DFT results

- ordered Cd₀.₅Zn₀.₅S (R3m), neutral S-site vacancy (V_S) (next to 4 Zn), 32-atom supercell, referenced to the pure elements: GGA-PBEsol (remark: doubtful) E_f 3.66 eV
- TaSi₄C₅ (R3m), neutral C-site vacancy (V_C) (site 2 of 5), 40-atom supercell, referenced to the pure elements: MACE-MPA-0 (machine-learned potential) E_f 1.20 eV
- ordered Cd₀.₅Hg₀.₅S (P4̄m2), neutral Hg antisite on the S site (Hg_S), 32-atom supercell, referenced to the pure elements: GGA-PBE (remark: doubtful: it includes the strain energy of another functional's geometry) E_f 2.81 eV
- B6P5As (Cm), neutral P vacancy (site 4 of 5), 36-atom cell, from the pure elements: GGA-PBEsol E_f 5.92 eV